Calculated properties

LAK on r2SCAN geometries predicts that an O atom (bonded to 3 In; 3.57 Å from the defect) at interstitial H (charge +1; as a hydroxyl; nearest metals In at 2.8 Å, In at 2.9 Å, In at 2.9 Å, In at 3.0 Å and In at 3.0 Å) in amorphous In-Ga-Zn oxide (In:Ga:Zn = 10:1:1) (remark: such values missed their lab check; a learned potential made the glass; includes a lasting rearrangement of the glass) has a nuclear quadrupole coupling constant C_Q of ¹⁷O of 4.46 MHz.

ωB97M-V//ωB97X-D3(BJ) predicts that the reactant complex of the gas-phase ligand exchange Sc(C2H5)2Cl + Zn(C2H5)2 → Sc(C2H5)3 + Zn(C2H5)Cl (singlet) (remark: not checked against measurements) has an enthalpy change from the free reactants at 298 K of -103.7 kJ/mol.

LAK on r2SCAN geometries predicts that a Zn atom (bonded to 4 O at 1.95 to 1.99 Å) (the lower in coupling of 2 such) in amorphous indium zinc oxide with an atomic In:Zn ratio of 1:2 (defect-free, quenched sample 7) (remark: such values missed their lab check; a learned potential made the glass) has a nuclear quadrupole coupling constant C_Q of ⁶⁷Zn of -10.4 MHz.

RPBE//r2SCAN+rVV10 gives the removal of one surface atom as GeCl(g) on Ge(111), with one H on each top Ge atom, after adsorbing 0.8 HCl per nm² (1.25 nm² cell) (remark: not checked against measurements; a rebuilt layer, which a real surface needn't reach; an upper bound) a removal energy of the most easily removed site found, with surface species providing any ligands of 3.62 eV.

PBEsol predicts that the band of the antisymmetric Si-O stretch of O bonded to two Si (one mode per cell) at the reacting site after the step O-H* + SiH3(NiPr2) → O-SiH3* + HNiPr2 on α-cristobalite SiO2(101) slab bearing 4.9 single silanols (≡Si-OH) per square nanometer of surface (1.6 nm² cell) (remark: not checked against measurements; another conformer than in r2SCAN+rVV10; the product may have lower forms) has an infrared intensity per cell for polarization perpendicular to the surface of 260 km/mol.

PBEsol predicts that a kink on the close-packed B-type step (triangular microfacet) on the (111) surface of nickel in No. 225 (unreconstructed, from the vicinal (9 11 5) surface with kinks 6.1 Å apart and terraces 7.1 Å wide, for the Ni atom with 7 neighbours within 2.94 Å) has an outward displacement from the bulk position normal to the vicinal surface of -0.11 Å, a mean bond strain with respect to the bulk crystal of -2.0 %, a centre of gravity of the occupied d states referenced to the Fermi energy of -1.73 eV and a magnetic moment on the atom of 0.75 μ_B.

r2SCAN predicts that C-doped GaAlAs2 (P-4m2, 3.12% of Ga sites substituted, 3.4×10²⁰ cm⁻³) (ordered alloy, periodic array of neutral dopants, at the undoped r2SCAN lattice, site symmetry -42m) (remark: not checked against measurements) has a ⟨dNN⟩ around C of 2.165 Å, a C off-center displacement of 0.00 Å and a mean nearest-neighbour distance at the substitution site in the pristine host of 2.460 Å.

BEEF-vdW on rev-vdW-DF2 geometries predicts that an ordered monolayer of the phosphonic acid C11H25O3P (R-PO(OH)2 → RPO3H* + ½ H2, R = undecyl) on adsorbate-free Rh(111) surface (remark: this kind of calculation missed its lab check) has a coverage Γ of lowest E per molecule (tested at 3.22, 4.02 and 4.6) of 3.22 molecules/nm².

r2SCAN gives an O atom (bonded to 4 In; to 3 In without the defect; 2.40 Å from the defect) at interstitial H (charge -1; as H on metal; nearest metals In at 1.8 Å, In at 2.0 Å, In at 2.1 Å, Ga at 3.2 Å and In at 3.5 Å) in amorphous indium gallium oxide with an atomic In:Ga ratio of 2:1 (remark: not checked against measurements; a learned potential made the glass; usually not the lowest form at this charge; without the cell's charged background, about 0.2 eV higher per unit of positive charge; with the core hole its sign may differ) an initial-state ΔBE(O 1s) vs. the O mean in the defect-free film of 0.20 eV and an initial-state O 1s core-level binding energy shift relative to the same atom in the defect-free structure of 0.28 eV.

r2SCAN+rVV10 predicts that zinc blende AlN with Li on 12.5% of the cation sites and Hf on 25% of the cation sites (stress-free, one quasi-random Al30Hf12Li6N48 cell) (remark: not checked against measurements) has a unit-cell dimension a of 4.535 Å.

harmonic transition-state theory on rev-vdW-DF2 gives dissociation of adsorbed SiH4 into SiH3* and H* on Si-terminated NbSi2(10-12) bearing 7.8 CH3O per nm² (1.53 nm² cell) (remark: this method missed its lab check on clean surfaces' barriers; the surface itself rearranges; an adsorbed state may be short-lived; it may split as it lands; the layer rearranges into a higher form than its reference, and a lower one may exist; no saddle was found on the path) a log10 of the forward rate constant in s⁻¹ at 200 °C of 4.0, a log10 of the forward rate constant in s⁻¹ at 300 °C of 5.0 and a log10 of the forward rate constant in s⁻¹ at 400 °C of 5.7.

binary-encounter-Bethe (BEB) theory on Hartree-Fock orbitals with an ωB97M-V threshold predicts that gaseous NiO (name: nickel monoxide) (remark: not checked against measurements; its ionization threshold is unsure) has a total electron-impact ionization cross section at 10 eV of 0.0573 Å², a total electron-impact ionization cross section at 12 eV of 0.532 Å², a total electron-impact ionization cross section at 15 eV of 1.29 Å², a total electron-impact ionization cross section at 20 eV of 2.32 Å², a total electron-impact ionization cross section at 30 eV of 3.72 Å² and a total electron-impact ionization cross section at 50 eV of 4.99 Å².

RPBE//rev-vdW-DF2 predicts that MoO2(acac)2 adsorbed on Mo(110) precovered with 5.7 CH3 per nm² (1.75 nm² cell, acac: acetylacetonate) (remark: the same calculation in rev-vdW-DF2 missed its lab check on clean surfaces) has an adsorption energy E_ads (negative = bound) of -0.15 eV.

HSE06 ΔSCF on r2SCAN geometries predicts that the fluorine–sulfur complex (F(i)–S(C)) in 4H-silicon carbide in No. 186 (4H polytype, charge +1, on the C site with 4 Si at 1.88 to 1.90 Å, atom: Si with 3 C at 1.87 to 1.88 Å, 1 F at 1.91 Å and 1 S at 2.25 Å, 1.9 Å from the defect) (remark: such values missed their lab check; the frozen core may make Si's shifts 10 to 20% too large) has a Si 2p BE shift referenced to the same crystallographic site in the pristine host of 1.14 eV and a Si 2p core-level shift with respect to the site-averaged pristine bulk value of 1.16 eV.

r2SCAN+rVV10 gives the etch step (*Si)2(*SiH)SiH + H2O2(g) → (*Si)(*SiH)SiH(OH) + *Si(OH) (H2O2 breaking the Si-Si back bond; doped with P; P in place of a subsurface Si, two bonds from the site) on H/Si(100)-(2×1) with H-Si-Si-H dimers (1.18 nm² cell) (remark: a state is metallic, and so sensitive to the k-mesh; for very heavy doping, and the dopant's effect is uncertain by about 0.1 eV) a ΔE_ZPE for forming the product from the separated reactants of 0.07 eV.

DLPNO-CCSD(T)/CBS//B3LYP-D4 plus ωB97M-V/SMD solvation gives the aqueous GeH2(SiH3)-SiH3 + OH⁻ reaction (Ge–Si cleavage, SiGe cluster model) (no further explicit waters, etchant at 1 mol/L, direct path with no adduct) (remark: this method missed its lab check; with so few waters the separated reactants lie too high, so the etchant seems too reactive) a reactant-complex free energy at 25 °C, referenced to the free reactants of 16.6 kJ/mol, a relative free energy of the post-cleavage intermediate carrying a new group on its center (25 °C, sum of isolated reactants set to zero) of 60.0 kJ/mol, a G(TS2) − G(separated reactants) for H transfer at 25 °C of 83.4 kJ/mol and a ΔG(separated reactants → product complex) at 25 °C of 15.1 kJ/mol.

r2SCAN with HSE06 band edges predicts that S on O's site in ZnInGaO4 in R3m (on the 3a site with 1 Ga + 3 Zn neighbours at a mean 1.98 Å, in the growth that favours it most, with chemical potentials relative to the elements of -0.54 eV for S and -1.85 eV for O) (remark: an unsure finite-size correction; not checked against measurements) has a formation energy in the +6 charge state with the Fermi level at the valence band maximum of -4.71 eV.

LAK on r2SCAN geometries predicts that an O atom (bonded to 3 Ga at 1.80 to 2.00 Å) in amorphous indium gallium oxide with an atomic In:Ga ratio of 1:5 (defect-free, quenched sample 7) (remark: such values missed their lab check; a learned potential made the glass) has a nuclear quadrupole coupling constant C_Q of ¹⁷O of 4.92 MHz.

r2SCAN+rVV10 gives H2 on clean GaN(10-10) (coverage 1.01 per nm², intact) (remark: at best metastable, as a reacted form is lower in r2SCAN+rVV10) a deformation energy of the surface of 0.01 eV, a ΔE_def of the adsorbate of 0.01 eV, an interaction term of the adsorption energy, with adsorbate and surface in their deformed geometries of -0.20 eV, a nonlocal dispersion contribution to the adsorption energy of -0.05 eV, a change in zero-point energy upon adsorption of 0.10 eV and a top harmonic vibrational wavenumber of the adsorbate of 4131 cm-1.

LAK on r2SCAN geometries gives an O atom (bonded to 1 In, 2 Ga and 1 Zn; to 2 Ga and 1 Zn without the defect; 3.28 Å from the defect) at an O vacancy holding one H (charge -1; as H on metal; the missing O was bonded to 2 Ga and 1 Zn; nearest metals Ga at 1.5 Å, Ga at 1.7 Å, Zn at 2.3 Å, Ga at 3.2 Å and Ga at 3.3 Å) in amorphous InGaZnO_x (In/Ga/Zn molar ratio 1/3/2) (remark: such values missed their lab check; a learned potential made the glass; metals trap two of the electrons, and in HSE06 such forms are almost never as stable as charge +1) a nuclear quadrupole coupling constant C_Q of ¹⁷O of -3.18 MHz.

DD-PBE0 on HSE06 geometries predicts that Os on Zr's site in monoclinic ZrO2 in P21/c (charge -1, spin 1/2, about C1 symmetry, nucleus: Os with 6 O at 2.01 to 2.21 Å, part of the defect and with the most spin) (remark: transition-metal guests' couplings missed their lab check; much of the isotropic part may be the PAW potential's error; the PAW potential made test molecules' isotropic parts too large; the orbital term is left out, and may be large; the isotropic part lacks core polarization) has a ¹⁸⁹Os isotropic hyperfine coupling constant of -261 MHz.

r2SCAN predicts that Cd migration by the vacancy mechanism in IrAl in Pm-3m (on Ir's site, paired with a vacancy of Ir) has a QTAIM (Bader) net atomic charge of Cd at the saddle point of -0.30 e, a transition-state cadmium magnetic moment of 0 μ_B, a V_rel (saddle point) of 10.0 Å3, a shortest Cd–Al separation in the transition-state geometry of 2.66 Å and a shortest Cd–Ir separation in the transition-state geometry of 2.83 Å.

HISS gives a complex of one oxygen vacancy and 2 hydrogen atoms near the interface of amorphous SiO2 with the β-Ga2O3(-201) substrate (1.0 Å into the β-Ga2O3 from interface 1) (remark: one site in one model; the passivant doesn't stay bonded at the defect; its depth differs with its charge; not checked against measurements) a binding energy of 2 H relative to free atoms (positive = bound), in charge state +2 before and after of 7.23 eV and a binding energy (positive if bound) relative to 2 free H atoms (Fermi level at mid-gap of β-Ga2O3) of 7.23 eV.

LAK on r2SCAN geometries predicts that an O atom (bonded to 1 In, 2 Ga and 1 Zn; to 1 In and 2 Ga without the defect; 3.61 Å from the defect) at interstitial H (charge +1; as a hydroxyl; nearest metals Zn at 2.4 Å, Ga at 2.4 Å, In at 2.4 Å, Zn at 2.6 Å and In at 2.7 Å) in amorphous InGaZnO_x (In/Ga/Zn molar ratio 2/1/3) (remark: such values missed their lab check; a learned potential made the glass; includes a lasting rearrangement of the glass; the sign means little, as η is near 1) has a nuclear quadrupole coupling constant C_Q of ¹⁷O of -2.19 MHz.

r2SCAN on r2SCAN+rVV10 geometries predicts that a C atom (in C2H5O; bonded to 3 H and C) of reacted EtOH (split into C2H5O (on Y) and H (on O)) on hydroxylated bixbyite Y2O3(111), with 3.1 bridging OH per nm² (coverage 0.52 per nm²) (remark: other products may be lower) has a ground-state Bader charge of C of -0.03 e, a QTAIM charge of C in the presence of the core hole, including the hole's charge of -1.09 e and an adsorbate Bader electron gain in the core-hole state (overstates charge transfer) of 0.14.

r2SCAN gives a nitrogen vacancy (V(N)) in h-boron nitride in No. 194 (net spin 1 μB at charge 0 and 0 μB at charge -1) (remark: such barriers missed their lab check, and real ones can be far lower) a classical thermal barrier for electron capture from the 1D configuration-coordinate model, starting charge state 0 of 0.14 eV and a Marcus barrier for conduction-band electron capture by the 0 charge state of 0.05 eV.

r2SCAN+rVV10 gives the band of the umbrella of CH3 bonded to Al (the higher in wavenumber of 2 such; 4 modes per cell) at the reacting site after the step O-SiMe3* + Al2Me6 → O-Al2Me5* + SiMe4 (earlier: SiMe3(NMe2) binds at O-H and loses NMe2 as HNMe2) on hydroxylated α-Al2O3(0001), with 15.3 bridging OH per nm² (1.4 nm² cell) (remark: such values missed their lab check in r2SCAN+rVV10; the product may have lower forms) an ω_harm (lowest mode of the band) of 1193 cm-1, a harmonic wavenumber of the highest mode in the band of 1230 cm-1, a harmonic frequency (E ⊥ surface) of 1216 cm-1 and a harmonic IR band position for light polarized parallel to the surface of 1197 cm-1.

r2SCAN gives an O atom (neighbours Zn at 1.91 Å (which has 4 O), Zn at 1.92 Å (4 O), Zn at 1.95 Å (4 O), Zn at 2.49 Å (5 O); 2.72 Å from the defect) at interstitial H (charge -1; as H on metal; nearest metals Zn at 1.6 Å, Zn at 1.9 Å, Zn at 2.1 Å, Zn at 3.0 Å and Zn at 3.1 Å) in amorphous In-Zn oxide (In:Zn = 1:5) (remark: not checked against measurements; a learned potential made the glass; usually not the lowest form at this charge; without the cell's charged background, about 0.2 eV higher per unit of positive charge; with the core hole its sign may differ) an initial-state ΔBE(O 1s) vs. the O mean in the defect-free film of -0.61 eV and an initial-state O 1s core-level binding energy shift relative to the same atom in the defect-free structure of -0.89 eV.

r2SCAN+rVV10 gives a shorted capacitor of wurtzite Al0.67Sc0.33N (0001) on Mo(110) and under W(110) (8 cation planes thick, ordered alloy with zigzag chains of the rarer cation, bcc Mo and bcc W strained to fit the film, abrupt single-domain model, polarized toward the top interface, planes counted from the interface that the polarization points away from) (remark: not checked against measurements) a local cation–anion polar displacement normal to the interface at cation plane 1 of 0.54 Å, a local cation–anion polar displacement normal to the interface at cation plane 2 of 0.51 Å, a local cation–anion polar displacement normal to the interface at cation plane 3 of 0.52 Å, a local cation–anion polar displacement normal to the interface at cation plane 4 of 0.52 Å, a local cation–anion polar displacement normal to the interface at cation plane 5 of 0.52 Å and a local cation–anion polar displacement normal to the interface at cation plane 6 of 0.52 Å.

ωB97M-V/SMD//B3LYP-D4 gives the aqueous cleavage of the Sn-O bond of Sn(OH)3-OIn(OH)2(H2O) (a cluster model of an oxide of In, Ga, Zn or Sn, such as IGZO or ITO) by oxalic acid (3 further explicit waters, etchant at 1 mol/L, a path on which the metal first binds the new group) (remark: this method missed its lab check; the metal has fewer neighbors than in many solids, so may react far more easily than its film; the metal may hold too few waters; ωB97M-V's barriers on metals are below measured ones; forms with a further bridge, which can be much lower, were left out) a log10 k (Eyring, per bond, k in s⁻¹, 25 °C, 1 M etchant) of 0.6.

r2SCAN ΔSCF on r2SCAN+rVV10 geometries gives a Cl atom (in ClF; bonded to F, and to La of the surface) of reacted ClF3 (split into ClF (on La) and 2 × F (on La)) on hexagonal La2O3 with a bare (0001) surface (coverage 0.83 per nm²) (remark: not checked against measurements; other products may be lower) an initial-state contribution to the Cl 2p3/2 core-level shift relative to Cl bonded to 3 F in gas-phase ClF3 of -4.43 eV.

PBEsol ΔSCF on r2SCAN+rVV10 geometries predicts that a Zr atom (bonded to 3 N and 5 C, and to F of the surface) of intact adsorbed ZrCp(NMe2)3 on monoclinic HfO2(-111) fluorinated to 18.3 F atoms/nm² (coverage 0.76 per nm²) (remark: not checked against measurements; the surface is metastable, as it has a lower form; partly dissociated, with a bond stretched by over 18%; a bond of the surface opens; less sure for a transition metal in a compound) has a ΔEB Zr 3d5/2 relative to ZrCp(NMe2)3 in the gas phase, Zr with 3 N and 5 C neighbours of 1.94 eV.